- Rh2CuGe [Fm-3m]: r2SCAN bulk modulus 227 GPa
- rhombohedral P1 Sr2 [No. 166]: rev-vdW-DF2 volume 41.6 Å³/atom
- trigonal Al4 As3 B2 P3 [No. 156]: PBEsol shear modulus (Hill average) 47.20 GPa, Young's modulus (Hill average) 120.3 GPa, elastic constant C11 145.1 GPa, elastic constant C12 53.56 GPa, elastic constant C13 45.03 GPa
- trigonal As1 Bi1 Ga1 In1 [No. 156]: PBEsol (remark: without LO-TO splitting) highest zone-center phonon 238 cm-1
- tetragonal Al4 Ga3 Y2 Zn1 [No. 115]: r2SCAN theoretical band gap 0.00 eV
- tetragonal As1 Mg1 Pd5 [No. 123]: HSE06 (remark: without LO-TO splitting) highest zone-center phonon 243 cm-1
- orthorhombic B4 V1 Zr1 [No. 71]: HSE06 density of states within about 0.2 eV of the Fermi level 0.302 states/eV per atom
- tetragonal Ag1 La1 O1 [No. 129]: vdW-DF volume 22.7 Å³/atom
- orthorhombic Ga2 N4 Sn1 Zn1 [No. 25]: PBEsol theoretical band gap 0.00 eV
- CuZn2Al [I-4m2]: r²SCAN+SOC theoretical band gap 0.00 eV
- SrGa2Te4 [I422]: r2SCAN formation energy -0.88 eV/atom
- cubic In1 O1 Sr3 [No. 221]: PBEsol bulk modulus 43 GPa